Q: What does r2SCAN+rVV10 give for the reaction (O)2Sn(NMe2)2* + H2O → (O)2Sn(NMe2)(OH)* + HNMe2 (co-reactant's ligand exchange; following O-H* + Sn(NMe2)4 → O-Sn(NMe2)3* + HNMe2 and then O-H* + O-Sn(NMe2)3* → (O)2Sn(NMe2)2* + HNMe2; the grafted Sn is bonded to two O of the surface) on hydroxylated (110) face of rutile SnO2 with 4.7 terminal OH and 4.7 bridging OH per nm² (cell cross-section 1.29 nm² parallel to the surface) (remark: sensitive to the slab's thickness; the starting fragment isn't quite the equation's)?
A: The net Bader charge of the reacting Sn atom at the saddle point is 2.33 e, the net Bader charge of the reacting N atom at the saddle point is -1.21 e, the net Bader charge of the reacting O atom at the saddle point is -1.21 e and the net Bader charge of the reacting H atom at the saddle point is 0.57 e.